Calculated properties

rev-vdW-DF2 gives CHCHCCHCHCHCC* dissociation to CHCHCCCHCHCC* + H* at the (100) surface of rhodium (remark: a much lower path may exist) a C-H bond length in the transition state (breaking bond) of 1.49 Å, a magnitude of the imaginary frequency at the transition state in the rigid-slab approximation of 708 cm^-1, a transition-state net Bader charge of the adsorbate of -0.94 e and a zero-point energy contribution to the forward activation barrier of -0.21 eV.